Q: What does r²SCAN+U+rVV10 give for ClHMnO (Pnma)?
A: The rms displacement at 298 K (Mn, a) is 0.104 Å, the rms displacement at 298 K (Mn, b) is 0.101 Å, the rms displacement at 298 K (Mn, c) is 0.166 Å, the rms displacement at 298 K (O, a) is 0.121 Å, the rms displacement at 298 K (O, b) is 0.111 Å and the rms displacement at 298 K (O, c) is 0.122 Å.

Task: estimate the r²SCAN result for the a-Ba₂Sc₂O₅/GaN interface (remark: a learned potential made the glass).
Answer: insulator density 4.424 g/cm³ and insulator's optical permittivity 3.556

Task: estimate the r²SCAN result for CaH₂O₇P₂ (C2/c) (temperature: 300 K).
Answer: frequency below which heat is carried (90%) 144 cm-1

Q: What does r²SCAN + spin-orbit coupling give for Mg₂S₈VY₃ (R3̄m)?
A: The orbital moments (spins along [0.04 −0.04 1], V) is -0.033 μB.

Q: What does r²SCAN give for the 193Ir Mössbauer spectrum of IrNi (Pmma)?
A: The quadrupole splitting (Ir) is -1.05 mm/s, the field gradient Vzz (Ir) is -6.81 ×10²¹ V/m² and the field gradient's asymmetry (Ir) is 0.12.

Task: estimate the r²SCAN result for IrMgPdZn (Pmmm).
Answer: quadrupole coupling size (Ir) 140 MHz and highest NQR line (Ir) 74.1 MHz

Q: What does r²SCAN give for CuP₂Sr (Cmcm)?
A: The daylight through a 10 nm film is 49 %.

Task: estimate the r²SCAN+rVV10 and r²SCAN result for PSScSe₃ (P1̄).
Answer: electron polaron mass 1.2 m_e

Task: estimate the HSE result for holes in monoclinic Bi₂O₁₁Te₄ (remark: The holes are so heavy that they may hop rather than move in bands, which the calculation assumes).
Answer: Seebeck coefficient at 300 K (doping 1e+18 per cm³) 682 μV/K, Seebeck coefficient at 300 K (doping 1e+19 per cm³) 483 μV/K, Seebeck coefficient at 300 K (doping 1e+20 per cm³) 286 μV/K and Seebeck coefficient at 300 K (doping 1e+21 per cm³) 94 μV/K

Task: estimate the HSE06 + spin-orbit coupling result for YInSe2 (R-3m).
Answer: undoped conductivity over relaxation time (900 K) 0.011 ×10¹⁸ per Ω m s

Q: What does r²SCAN + spin-orbit coupling give for VRh2Au2 (I4/mmm)?
A: The magnetic anisotropy constant is 0.046 MJ/m³ and the magnetic anisotropy energy is 0.022 meV per magnetic atom.

Q: What does r²SCAN give for AgAu₄Bi (F4̄3m)?
A: The field gradient Vzz (Au) is -23.8 ×10²¹ V/m², the field gradient's asymmetry (Au) is 0.00, the quadrupole coupling size (Au) is 314 MHz and the highest NQR line (Au) is 157 MHz.

Task: estimate the r²SCAN + spin-orbit coupling result for BMn₅Pd₁₅ (P4/mmm).
Answer: magnetic anisotropy constant -0.29 MJ/m³ and magnetic anisotropy energy -0.11 meV per magnetic atom

Q: What does r²SCAN+rVV10 give for NiAl(110) on ReB₂(101̄0) (remark: the work of adhesion missed its lab check)?
A: The contact angle is 0 degrees.

Q: What does r²SCAN give for the 193Ir Mössbauer spectrum of Sc4Ir2CuZn (R-3m)?
A: The quadrupole splitting (Ir) is 0.01 mm/s, the field gradient Vzz (Ir) is 0.077 ×10²¹ V/m² and the field gradient's asymmetry (Ir) is 0.00.

Task: estimate the r²SCAN+rVV10 result for a R3̄c Al₂O₃(011̄2)/P3₁21 AlAsO₄(011̄2) junction.
Answer: work of separation 1.76 J/m² and interface dipole -0.55 eV